DFT results

initially clean W(110) with 7.1 F atoms added per nm², recoil ejection of WF from the surface, whole WF group kicked away from the surface along its normal, ligands shared with neighbours included, 10 W-W, 1 W-F and 1 F-W surface bonds, W 1.55 Å below the topmost atom, 0.85 nm² slab cell at 0 K / r²SCAN / mean W-W bond length between it and the surface before the kick: 2.92 angstrom / d(W–F) for the bond to the surface before the kick: 2.35 angstrom / d(F–W) for the bond to the surface before the kick: 2.09 angstrom / W–F distance inside the group before the recoil kick: 2.14 angstrom / total Bader charge of the group before recoil: -0.32 e / Bader charge on the kicked W atom before the kick: 0.36 e